DFT results

Crystal & System & Method & Remark & Result \\
\hline
an interstitial O2 molecule in amorphous In-Ga oxide (In:Ga = 1:2) & charge -2, as a peroxide ion, with O bonded to Ga at 1.97 Å, Ga at 2.22 Å, and O bonded to Ga at 2.05 Å, In at 2.35 Å & r2SCAN meta-GGA & a learned potential made the glass & O-O bond length 1.463 Å; highest harmonic wavenumber of the defect's atoms, with the host held 907 cm-1; mean Bader charge of that O -0.72 e \\
single Ru adatom at a B step of stepped Ru(0001) (triangular microfacet, every third step-edge site being Mn) & - & transition-state theory on PBEsol & the same calculation in r2SCAN+rVV10 missed its lab check on barriers; a lower route may have been missed; functionals disagree on its spin; the added element's arrangement is assumed & rate per path of hopping on the terrace (25 °C) 1.0 s⁻¹; rate per path of hopping on the terrace (100 °C) 350 s⁻¹; rate per path of hopping on the terrace (250 °C) 260000 s⁻¹; rate per path of hopping on the terrace (400 °C) 1e+07 s⁻¹ \\
β-Si3N4(0001) with 6.0 NH2 and 6.0 NH per nm² & band of the antisymmetric deformation of CH3 bonded to Si (4 modes per cell) at the reacting site after the step N-H* + SiMe3Cl → N-SiMe2Cl* + CH4, 1.5 nm² cell & r2SCAN+rVV10 & such values missed their lab check in r2SCAN+rVV10; the product may have lower forms & harmonic wavenumber (intensity-weighted mean) 1444 cm-1; harmonic wavenumber with D in place of H 1042 cm-1 \\
2×2-reconstructed AlN(0001) surface with N adatoms and H coverage & reaction NH2(g) + H* → NH3(g) (abstraction by a radical) at a surface N adatom, in-plane supercell area 1.00 nm² & r2SCAN+rVV10 & this method missed its lab check on barriers; no saddle was found; the barrier may be largely the molecule's release from another site; the surface has already gained unpaired spins & activation barrier (from the adsorbed state) 2.27 eV \\
gas-phase reaction Sn(NH2)2 → Sn(NH2) + NH2 & - & a collision-limit estimate on r2SCAN-D4//PBE0-D3(BJ) & not checked against measurements & log10 of an upper bound on the high-pressure rate constant in s⁻¹ (200 °C) -15.9; log10 of an upper bound on the high-pressure rate constant in s⁻¹ (300 °C) -10.1; log10 of an upper bound on the high-pressure rate constant in s⁻¹ (400 °C) -6.1 \\
amorphous multicomponent oxide with In, Ga and Zn cations in a mole ratio of 2:1:2 & In atom (neighbours O at 2.11, 2.13, 2.13, 2.28, 2.32 and 2.38 Å; nearest metal Ga at 3.06 Å; 5.18 Å from the defect) at an O vacancy (charge +1; the missing O was bonded to 1 In, 1 Ga and 1 Zn; nearest metals Ga at 1.8 Å, Zn at 1.9 Å, In at 2.4 Å, Zn at 3.3 Å and Zn at 3.4 Å) & HSE06 on r2SCAN geometries & a learned potential made the glass; this form is never the stable one in HSE06 & net s spin on the atom (in its PAW sphere) 0.001 electrons; net p spin on the atom (in its PAW sphere) 0.000 electrons; net d spin on the atom (in its PAW sphere) 0.000 electrons \\
isolated Cd⁰–Pt⁰ atom pair & putative electronic ground state & scalar-relativistic r2SCAN & - & energy of the next electron configuration found above the lowest (2 Å apart) 0.84 eV; energy of the next electron configuration found above the lowest (2.2 Å apart) 0.42 eV; energy of the next electron configuration found above the lowest (2.4 Å apart) 0.11 eV \\
reaction TiCpCl3* + SiH3* → TiCpCl2* + SiH3Cl* on Si-terminated TiSi(210) (axes b < c < a) & - & rev-vdW-DF2 & - & Ti-Cl distance in the transition state (breaking bond) 3.62 Å; Cl-Si distance in the transition state (forming bond) 2.77 Å; magnitude of the transition state's imaginary frequency (rigid slab) 86 cm-1; net Bader charge on the adsorbate in the transition state -1.01 e; zero-point correction to the forward barrier 0.00 eV \\
clean (110) surface of RuAl & Cl atom (bonded to Al and 2 Ru of the surface) of reacted SiH3Cl (split into SiH (on Ru), 2 × H (on Ru) and Cl (on Al and Ru)), adsorption density 1.00 nm⁻² & PBEsol ΔSCF on r2SCAN+rVV10 geometries & not checked against measurements; other products may be lower & core-level Cl 2p3/2 binding-energy shift (relative to Cl bonded to Si in gaseous SiH3Cl, after adding the adsorbate-free surface's work function) -2.50 eV \\
am-InGaZnO$_4$ with a surface OH concentration of 6.9 per nm² & Zr atom (in C8H25N4Zr; bonded to 4 N, and to 2 O of the surface) of reacted Zr(NMe2)4 (turned into C8H25N4Zr (with H from the slab, on Ga and O)), adsorption density 0.86 nm⁻² & PBEsol ΔSCF on r2SCAN+rVV10 geometries & not checked against measurements; one small patch, and a learned potential made the glass; the surface is metastable, as it has a lower form; other products may be lower; less sure for a transition metal in a compound & core-level Zr 3d5/2 binding-energy shift (relative to Zr bonded to 4 N in gaseous Zr(NMe2)4) 0.29 eV \\
hydrogen-terminated (100) surface of Si$_{0.5}$Ge$_{0.5}$ (2×1 reconstruction, one H per dimer atom) & reaction Si-H* + Hf(NMe2)4 → Si-Hf(NMe2)3* + HNMe2 (ligand exchange on a hydrogen-ended surface), in-plane supercell area 1.22 nm² & ωB97M-V//r2SCAN+rVV10 & not checked against measurements; a lower path may exist; one random arrangement of the alloy & activation barrier (from the adsorbed state) 0.80 eV; transition-state energy (relative to the separated reactants) -0.01 eV; reverse barrier (from the adsorbed products) 0.58 eV; overall barrier (largest rise from any state to a later one, desorption included) 0.80 eV \\
gaseous Co(CO)2(NO)(PH3) & name: dicarbonyl(nitrosyl)(phosphine)cobalt & ωB97X-D3(BJ) & - & N-Co-P angle 113 degrees \\
[Ba(NH$_3$)(OH)(H$_2$O)$_6$]⁺ cation in water & distorted square antiprismatic, singlet & ωB97M-V/SMD//B3LYP-D4 with no outer waters & - & Wiberg bond order from Ba to ammonia 0.06; Wiberg bond order from Ba to hydroxide 0.04; lowest Wiberg bond order from Ba to water 0.03; highest Wiberg bond order from Ba to water 0.04 \\
aqueous Si(OSiH$_3$)$_3$-OSiH$_3$ + F⁻ reaction (Si–O cleavage, SiO$_2$ cluster model) & 3 additional explicit H₂O, etchant at 1 mol L⁻¹, associative reaction path & ωB97M-V/C-PCM//B3LYP-D4 & this method missed its lab check & Gibbs energy barrier at 25 °C (largest rise from the reactants or any minimum reached first) 79.2 kJ/mol; log10 of the Eyring rate per bond in s⁻¹ (25 °C, 1 mol/L of etchant) -1.1 \\
tetragonal rutile SnO$_2$ & Zn atom occupying a Sn lattice site (Zn$_{Sn}$), lowest formation energy configuration for each q & HSEsol & not checked against measurements & transition level above valence band (-1/-2) 1.16 eV; pressure coefficient of the transition level's height above the valence band (-1/-2) 0 meV/GPa; pressure coefficient of the transition level's depth below the conduction band (-1/-2) 54 meV/GPa \\
the gas-phase reaction GaMe2(OiPr) + H2O → GaMe2(OH) + iPrOH & - & ωB97M(2)//PBE0-D3(BJ) & not checked against measurements; the saddle lies below the separated products; the reactants first form a complex; the barrier from the reactants' complex may be much higher & activation enthalpy at 298 K (one step, from separated reactants) -36.3 kJ/mol \\
bare Cu(100) surface & ordered monolayer of the thiol C12H10S (R-SH → RS* + ½ H2, R = biphenyl-4-yl), 4.51 molecules per square nanometre, with 2 in the computational cell & BEEF-vdW on rev-vdW-DF2 geometries & not checked against measurements & work function of the uncoated surface 4.73 eV \\
an O vacancy holding one H in amorphous Ga-Zn oxide (Ga:Zn = 1:1) & charge 0, with H bonded to Ga at 1.64 Å, Ga at 1.80 Å, and 2.62 Å from the nearest O & r2SCAN meta-GGA & a learned potential made the glass & Bader charge of H -0.43 e \\
amorphous Al$_2$O$_3$ surface model (OH coverage = 7.2 nm⁻²) & gain peak (mostly the symmetric C-H stretch of CH3 bonded to Si) in the infrared difference spectrum (after less before, reacting groups only, field normal to the surface, 20 cm-1 line width) of the step O-H* + SiMe3(NMe2) → O-SiMe3* + HNMe2, 1.1 nm² per periodic cell & r2SCAN+rVV10 & not checked against measurements; one small patch, and a learned potential made the glass; the product may have lower forms & infrared intensity gained (per cell, as that of one line of the same height) 6.4 km/mol \\
organosilicate glass (SiCOH) with 25% of the bridging O atoms replaced by CH$_2$ (Si$_{32}$C$_{16}$O$_{48}$H$_{32}$ supercell) & one CO2 molecule, site of lowest insertion energy in one supercell, nearest atom of the unperturbed glass 2.76 Å from its center, tightest contact O–H 2.62 Å & r2SCAN on r2SCAN+rVV10 geometries & not checked against measurements; the glass is a bond-switching model & solution energy (from the free gas, negative if bound) -0.17 eV \\
bare Ir(111) & surface Ir atom (bonded to 9 Ir, and to O and Ru of the adsorbate; 0.1 Å above the adsorbate-free surface's top heavy atom) beside reacted RuO4 (split into O3Ru (on Ir) and O (on Ir)), coverage 0.98 per nm² & r2SCAN ΔSCF on r2SCAN+rVV10 geometries & its lab check passed, but had no case like this; other products may be lower & core-level Ir 4f7/2 binding energy (from the Fermi level, calibrated to one measured line) 60.70 eV; core-level Ir 4f7/2 binding-energy shift (relative to the substrate's own line) -0.10 eV; initial-state part of the Ir 4f7/2 shift (relative to the substrate's own line) -0.15 eV; final-state (screening) part of the Ir 4f7/2 shift (relative to the substrate's own line) 0.05 eV \\
substitutional Pt at a lattice site 1.9 Å below the ferromagnetic Co(0001) surface & - & rev-vdW-DF2 & - & height of Pt above the clean surface's top atoms -1.93 Å; displacement of Pt from the lattice site 0.02 Å; distance from Pt to the nearest Co 2.50 Å; Bader charge of Pt -0.67 e; change in the slab's magnetic moment -0.9 μB; largest displacement of a host atom 0.11 Å \\
CH$_3$CH$_2$CH$_2$ adsorbate on the silicon-terminated (111) face of TiSi$_2$ in the C54 structure & - & optB88-vdW//rev-vdW-DF2 & the same calculation in rev-vdW-DF2 missed its lab check & formation energy (against CH4(g) and H2(g)) 1.41 eV \\
oxygen vacancy with incorporated nitrogen near the interface of amorphous SiO$_2$ on amorphous InGaZnO$_4$, model 2 & 1.8 Å into the a-SiO$_2$ from interface 2 & HSE06 hybrid DFT & one site in one model; not checked against measurements & binding energy (positive if bound) relative to a free N atom (charge +2 before and after) 1.36 eV; binding energy (positive if bound) relative to a free N atom (charge +1 before and after) 3.62 eV; binding energy (positive if bound) relative to a free N atom (charge 0 before and after) 4.20 eV; binding energy (positive if bound) relative to a free N atom (Fermi level at the VBM of amorphous InGaZnO4) 1.89 eV; binding energy (positive if bound) relative to a free N atom (Fermi level at mid-gap of amorphous InGaZnO4) 1.54 eV; binding energy (positive if bound) relative to a free N atom (Fermi level at the CBM of amorphous InGaZnO4) 4.36 eV \\